DFT results

Crystal & Symmetry & Case & Theory & Remark & Result \\
\hline
AlSb & F-43m & Sb substituting for Al at the core of the Sb-core 90° Shockley partial, Burgers vector 1/6⟨112⟩, line along ⟨110⟩, glide plane (111), core structure: glide set, with the double-period reconstruction, one defect per 17.5 Å of line & r²SCAN & - & distance between Sb and its closest neighboring atom at the core, charge -2 2.82 Å; net atomic charge of Sb at the dislocation core from Löwdin population analysis, charge state -2 0.18 e; lowest-energy site to core center distance (q = -2) 0.9 Å; excess Voronoi volume, in the undecorated dislocation core, of the lowest-energy site for defect charge -2 1.9 % \\
Sb atom inserted into amorphous SiBCN containing 8% H & - & q = +1, ensemble mean over amorphous models, lowest-energy site in each & r²SCAN & this method missed its lab check; the glass is a bond-switching model; the guest binds to a flaw of the glass in some cells; charge or spin leaves the guest in some cells & distance between Sb and the closest atom 1.96 Å \\